{"compound": "freestanding (001)-oriented nonpolar Pbcn ZrO₂ thin film with a thickness of 5 cation layers", "system": "indexing cell: 5.0 × 5.6 × 5.2 Å, adsorbates: none", "method": "HSE06 on r2SCAN+rVV10 geometries", "remark": "this method missed its lab check; the Pbcn crystal isn't quite a minimum; the k-mesh can miss a band edge", "ionisation energy I from bulk Ev at the face with higher E_vac [eV]": 8.86, "bulk-referenced ionization potential on the side with the lower vacuum level [eV]": 7.62}
{"compound": "a free-standing (001) film of 6 cation layers cut from tetragonal (P42/nmc) HfO2", "system": "indexed on a 3.6 × 3.6 × 5.2 Å cell, bare", "method": "HSE06 on r2SCAN+rVV10 geometries", "remark": "this method missed its lab check; the k-mesh can miss a band edge", "average bulk-referenced IP of the two surfaces [eV]": 9.04}
{"compound": "free-standing Hf₀.₅Zr₀.₅O₂ slab (parent phase: tetragonal P42/nmc, orientation: (100), cation layers: 8)", "system": "indexing cell: 3.6 × 3.6 × 5.2 Å, cation order: alternating Hf/Zr planes, H₂O coverage: 4 per 37 Å² cell on each face", "method": "r2SCAN+rVV10", "remark": "the same calculation in HSE06 missed its lab check; some molecules are loosely bound and turn easily; sensitive to the arrangement of H; the k-mesh can miss a band edge", "average bulk-referenced IP of the two surfaces [eV]": 7.37}
{"compound": "anatase TiO₂ (100) (bulk I41/amd, free-standing slab, 7 cation layers)", "system": "unpassivated", "method": "one-shot HSE06 on r2SCAN+rVV10 orbitals and geometries", "remark": "this method missed its lab check; the k-mesh can miss a band edge", "average bulk-referenced IP of the two surfaces [eV]": 8.07}